Within PBEsol ΔSCF on r2SCAN geometries, an Al atom (bonded to 1 O at 1.90 Å and 7 Ti at 2.61 to 3.11 Å; 3.2 Å from the defect's centre; in the electrode's outer plane) at Al on Hf's site (2.9 Å into the amorphous HfO2 from the electrode's outer plane) in a stack of Ti3AlC(001)–amorphous HfO2–Ti3AlC(001) junction (remark: atoms' shifts narrowly missed their lab check; one small model of the interface; includes a wider rearrangement of the stack; the stack's own moments are left out; the frozen core made Al's shifts 12% off in test molecules) is found to have a core-level Al 2p binding-energy shift (relative to the mean line inside the electrode without the defect) of 0.33 eV, an initial-state part of the Al 2p shift (relative to the mean line inside the electrode without the defect) of 0.26 eV and a final-state (screening) part of the Al 2p shift (relative to the mean line inside the electrode without the defect) of 0.07 eV.
An Al atom (bonded to 4 N at 1.88 to 1.91 Å; 4.5 Å from the defect's centre; 5.8 Å into the Al0.25Ga0.75N from the interface at the metal face (0001) of Al0.25Ga0.75N) at interstitial H (charge +1; 3.9 Å into the Al0.25Ga0.75N from the interface at the metal face (0001) of Al0.25Ga0.75N) in a stack of Al0.25Ga0.75N capped with Si3N4 on its polar surfaces was studied in r2SCAN ΔSCF on HSE06 geometries (remark: atoms' shifts narrowly missed their lab check; one small model of the interface; the frozen core made Al's shifts 12% off in test molecules), where its core-level Al 2p binding-energy shift (relative to the same atom without the defect) equals 0.26 eV.
A substitutional aluminum dopant next to a substitutional boron dopant (Al_C–B_C) in diamond (carbon) (charge 0, atom: Al with 3 C at 1.78 Å and 1 B at 1.93 Å, part of the defect) was studied in r2SCAN ΔSCF (remark: such values missed their lab check, which had only other elements; one k-point can split like atoms by about 0.3 eV), where its core-level Al 2p binding-energy shift (relative to Al on C's site at charge -1) equals 2.36 eV, its initial-state part of the Al 2p shift (relative to Al on C's site at charge -1) equals 2.50 eV and its final-state (screening) part of the Al 2p shift (relative to Al on C's site at charge -1) equals -0.14 eV.
Cl on O's site next to Zn on Al's site in alpha-Al2O3 [R-3c] (charge 0, atom: Al with 5 O at 1.78 to 2.01 Å and 1 Cl at 2.13 Å, 2.1 Å from the defect) was studied in PBEsol ΔSCF on r2SCAN geometries (remark: such values missed their lab check, which had only other elements), where its core-level Al 2p binding-energy shift (relative to the perfect crystal) equals 0.01 eV.